MACE-MPA-0 (machine-learned potential) gives a neutral S vacancy (site 5 of 7) in Mo4S7Se (P3m1) (36-atom cell, from the pure elements) (remark: doubtful: it includes the strain energy of another functional's geometry) a defect formation energy of 2.35 eV.